Computed values

We ran r2SCAN + spin-orbit coupling on Ag2SeSiTe2 in Cmc2_1, No. 36 and found that its spin splitting of the valence band is 52 meV, its coefficient α of the SOC-induced valence-band spin splitting is 0.24 eV Å, its spin splitting Δ_CB is 11 meV and its linear spin-splitting coefficient of the conduction band is 0.56 eV Å.
We ran r2SCAN shifted to the HSE06 gap on CaAgAlF6 in P-31c and found that its direct absorption edge (α = 1 μm⁻¹) is 5.89 eV, its calculated absorption onset energy minus bandgap is 0.76 eV, its direct absorption edge (α = 10 μm⁻¹) is 8.47 eV, its direct-transition absorption coefficient α(589 nm) is 0.00 per μm and its theoretical maximum power conversion efficiency of a 0.5 μm thick solar cell from direct absorption is 0.0 %.